surface reaction MoOCl3(ads) + B(ads) → MoOCl2(ads) + BCl(ads) on Mo(110) by rev-vdW-DF2 (remark: this method puts whole depositions too far uphill) => reaction energy for separately adsorbed reactants and products 0.35 eV
methyl-terminated amorphous SiO2 (model SiOCH, 2.8 Si-CH3 nm⁻² and 1.4 OH nm⁻²) with MoOCl4 chemisorbed via O-H* + MoOCl4 → O-MoOCl3* + HCl, reaction MoOCl3* + H2 → MoHCl3(OH)*, in-plane cell area 1.45 nm² by r²SCAN+rVV10 (remark: not checked against measurements; one patch of a glass that a learned potential made; the reference surface relaxed to a lower form; the slab may have a lower form) => activation energy Ea referenced to the adsorbed state 2.02 eV, TS energy relative to separated reactants 1.95 eV, ΔE, separated reactants → adsorbed products, annealed surface 0.68 eV
amorphous In-Ga-Zn-O (In:Ga:Zn = 2:1:2), In atom (bonded to 5 O; 3.67 Å from the defect) at an O vacancy (charge +2; the missing O was bonded to 1 Ga and 3 Zn; nearest metals Ga at 1.8 Å, Zn at 2.0 Å, Zn at 2.2 Å, Zn at 2.7 Å and In at 3.6 Å) by HSE06 on r²SCAN geometries (remark: such values missed their lab check, which had only other elements; a learned potential made the glass) => ¹¹⁵In nuclear quadrupole coupling constant (C_Q) 225 MHz
bare tungsten(110), HfCl4 adsorbed on a full inhibitor layer of 3-hexyne (bound by hexyne → C6H9* + ½ H2; 3.4 per nm²), less one molecule per cell,, in-plane cell area 1.48 nm² by optB88-vdW//r²SCAN+rVV10 (remark: not checked against measurements) => molecular adsorption energy (negative if bound) -0.73 eV
amorphous InGaZnO4, O atom (bonded to 1 In, 1 Ga and 2 Zn; 3.63 Å from the defect) at interstitial H (charge +1; as a hydroxyl; nearest metals Ga at 2.3 Å, Zn at 2.5 Å, Zn at 2.5 Å, In at 2.6 Å and Zn at 2.7 Å) by LAK on r²SCAN geometries (remark: such values missed their lab check; a learned potential made the glass) => oxygen-17 quadrupolar coupling C_Q -2.65 MHz
baddeleyite-type HfO2, S_O–H_i complex, charge +3, at a 3-fold site of O, C1 symmetry, local vibrational mode: the 2nd highest of 2, a bend or wag of H across its bond to O by HSE06 at r²SCAN's lattice => harmonic vibrational frequency 953 cm^-1
BHN(C(CH3)(NCH3))(CH3)* → BN(C(CH3)(NCH3))(CH3)* + H* on the Ir(111) surface by rev-vdW-DF2 => TS B···H distance (bond cleavage) 1.61 Å, abs(ν_imag) at the TS, rigid slab 257 cm^-1, net QTAIM charge on the adsorbate in the transition state 0.02 e, zero-point energy correction to the forward activation energy -0.03 eV
an isolated pair of neutral Na and Pt atoms, lowest electronic state found, positive if the Pt end is positive by scalar-relativistic r²SCAN => dipole moment μ at an interatomic distance of 0.25 Å 0.13 D, dipole moment μ at an interatomic distance of 0.3 Å -1.17 D, dipole moment μ at an interatomic distance of 0.35 Å -1.19 D, dipole moment μ at an interatomic distance of 0.4 Å 2.34 D, dipole moment μ at an interatomic distance of 0.45 Å 2.50 D, dipole moment μ at an interatomic distance of 0.5 Å 3.17 D
Al-doped Σ3 (111)[1-10] coherent twin grain boundary of fcc Rh, Rh-site substitution, solute areal density 5.33 nm⁻² by r²SCAN + Landauer transport (remark: this method missed its lab check on pure metals' clean boundaries; may not be converged) => solute-induced increase in specific grain boundary resistance 0.328 fΩ m², area-normalized resistance 0.401 fΩ m², mean electron reflectivity 47.0 %, Landauer conductance per unit cross-sectional area 1.172 ×10¹⁵ S/m²
Cu self-diffusion along the coincidence interface of Cu(111) with Al-terminated α-Al2O3(0001), commensurate 13:4 interface supercell, rotated 13.9°, Al2O3 strained -4.2%/-4.2% by RPBE (remark: the same calculation in r2SCAN missed its lab check; an idealized interface; metastable, as the host can rebuild around the defect; the cell's two interfaces act on each other across the thin layer) => Q = E_f + Em along [-101] (E_f = 0 if no defect must form) 0.90 eV, Q = E_f + Em along [1-21] (E_f = 0 if no defect must form) 0.90 eV, activation energy in the easiest direction minus the bulk value -0.79 eV
an extra Al atom in densified amorphous SiO2, charge +3, mean over cells' lowest sites by DFT (r2SCAN) (remark: this method missed its lab check; the glass is a bond-switching model) => distance from Al to its nearest neighbor 1.76 Å
the gas-phase dissociation GeMe3(OCH2CF3)⁻ → GeMe3⁻ + OCH2CF3 by ωB97M-V//ωB97X-D3(BJ) (remark: not checked against measurements; the ion is at best metastable; a dipole-bound anion wouldn't show in this basis) => E_diss at 0 K 2.22 eV